Q: What does DFT (r2SCAN) give for orthorhombic NiScSn (Pnma)?
A: The ⟨ε_2^inter⟩ (λ = 800–2500 nm) is 20.8, the ⟨σ_abs⟩/V over the 700–1350 nm band for a small sphere in H₂O is 6.7 μm² per μm³ and the ⟨σ_abs⟩/V over the 400–700 nm band for a small sphere in H₂O is 15.7 μm² per μm³.

Q: What does DFT (r2SCAN) give for orthorhombic Sc5Si6 (Cmmm)?
A: The ⟨ε_2^inter⟩ (λ = 800–2500 nm) is 27.9, the ⟨σ_abs⟩/V over the 700–1350 nm band for a small sphere in H₂O is 5.5 μm² per μm³ and the ⟨σ_abs⟩/V over the 400–700 nm band for a small sphere in H₂O is 14.5 μm² per μm³.

Task: estimate the DFT (r2SCAN) result for tetragonal MoNTa (P4/nmm).
Answer: ⟨ε_2^inter⟩ (λ = 800–2500 nm) 17.0, ⟨σ_abs⟩/V over the 700–1350 nm band for a small sphere in H₂O 3.27 μm² per μm³ and ⟨σ_abs⟩/V over the 400–700 nm band for a small sphere in H₂O 12.4 μm² per μm³

Task: estimate the DFT (r2SCAN) result for Sc6Ni2Si (Immm).
Answer: ⟨ε_2^inter⟩ (λ = 800–2500 nm) 39.8, ⟨σ_abs⟩/V over the 700–1350 nm band for a small sphere in H₂O 5.5 μm² per μm³ and ⟨σ_abs⟩/V over the 400–700 nm band for a small sphere in H₂O 17.3 μm² per μm³

Task: estimate the DFT (r2SCAN) result for cubic Cu3Te4Ti (P-43m).
Answer: ⟨ε_2^inter⟩ (λ = 800–2500 nm) 3.3, ⟨σ_abs⟩/V over the 700–1350 nm band for a small sphere in H₂O 4.3 μm² per μm³ and ⟨σ_abs⟩/V over the 400–700 nm band for a small sphere in H₂O 11.4 μm² per μm³

Task: estimate the DFT (PBEsol) result for orthorhombic BCo (Pnma) (wavelength: 633, thickness: 10).
Answer: ⟨ε_2^inter⟩ (λ = 800–2500 nm) 45.8

Task: estimate the DFT (r2SCAN) result for Zr4GeC3 (P63/mmc).
Answer: ⟨ε_2^inter⟩ (λ = 800–2500 nm) 23.2, ⟨σ_abs⟩/V over the 700–1350 nm band for a small sphere in H₂O 5.5 μm² per μm³ and ⟨σ_abs⟩/V over the 400–700 nm band for a small sphere in H₂O 15.9 μm² per μm³

Task: estimate the DFT (r2SCAN) result for Ti3Pt (Pm-3n).
Answer: ⟨ε_2^inter⟩ (λ = 800–2500 nm) 52.2, ⟨σ_abs⟩/V over the 700–1350 nm band for a small sphere in H₂O 3.2 μm² per μm³ and ⟨σ_abs⟩/V over the 400–700 nm band for a small sphere in H₂O 17.5 μm² per μm³

Task: estimate the DFT (r2SCAN) result for tetragonal AlPPt5 (P4/mmm).
Answer: ⟨ε_2^inter⟩ (λ = 800–2500 nm) 24.8, ⟨σ_abs⟩/V over the 700–1350 nm band for a small sphere in H₂O 2.2 μm² per μm³ and ⟨σ_abs⟩/V over the 400–700 nm band for a small sphere in H₂O 10.4 μm² per μm³

Task: estimate the DFT (r2SCAN) result for Fe5Zn4 (I4/mmm).
Answer: ⟨ε_2^inter⟩ (λ = 800–2500 nm) 36.4, ⟨σ_abs⟩/V over the 700–1350 nm band for a small sphere in H₂O 4.7 μm² per μm³ and ⟨σ_abs⟩/V over the 400–700 nm band for a small sphere in H₂O 19.6 μm² per μm³

Q: What does DFT (r2SCAN) give for orthorhombic Mn2Pt5Zn (Pbam)?
A: The ⟨ε_2^inter⟩ (λ = 800–2500 nm) is 42.5, the ⟨σ_abs⟩/V over the 700–1350 nm band for a small sphere in H₂O is 4.4 μm² per μm³ and the ⟨σ_abs⟩/V over the 400–700 nm band for a small sphere in H₂O is 11.3 μm² per μm³.

Q: What does r2SCAN+rVV10 give for orthorhombic InMgSr3 (Cmcm)?
A: The ⟨ε_2^inter⟩ (λ = 800–2500 nm) is 35.0, the ⟨σ_abs⟩/V over the 700–1350 nm band for a small sphere in H₂O is 6.8 μm² per μm³ and the ⟨σ_abs⟩/V over the 400–700 nm band for a small sphere in H₂O is 37.0 μm² per μm³.

Q: What does DFT (r2SCAN) give for monoclinic Ge6Pt4Y3 (P2_1/m)?
A: The ⟨ε_2^inter⟩ (λ = 800–2500 nm) is 28.7, the ⟨σ_abs⟩/V over the 700–1350 nm band for a small sphere in H₂O is 7.3 μm² per μm³ and the ⟨σ_abs⟩/V over the 400–700 nm band for a small sphere in H₂O is 15.0 μm² per μm³.

Task: estimate the DFT (r2SCAN) result for hexagonal Ni6SnZn (P-6m2).
Answer: ⟨ε_2^inter⟩ (λ = 800–2500 nm) 62.1, ⟨σ_abs⟩/V over the 700–1350 nm band for a small sphere in H₂O 3.7 μm² per μm³ and ⟨σ_abs⟩/V over the 400–700 nm band for a small sphere in H₂O 20.1 μm² per μm³

Task: estimate the DFT (r2SCAN) result for LuPd3 (Pm-3m).
Answer: ⟨ε_2^inter⟩ (λ = 800–2500 nm) 7.7, ⟨σ_abs⟩/V over the 700–1350 nm band for a small sphere in H₂O 8.0 μm² per μm³ and ⟨σ_abs⟩/V over the 400–700 nm band for a small sphere in H₂O 7.7 μm² per μm³

Task: estimate the DFT (r2SCAN) result for orthorhombic Co2InSc6 (Immm).
Answer: ⟨ε_2^inter⟩ (λ = 800–2500 nm) 33.3, ⟨σ_abs⟩/V over the 700–1350 nm band for a small sphere in H₂O 4.5 μm² per μm³ and ⟨σ_abs⟩/V over the 400–700 nm band for a small sphere in H₂O 16.2 μm² per μm³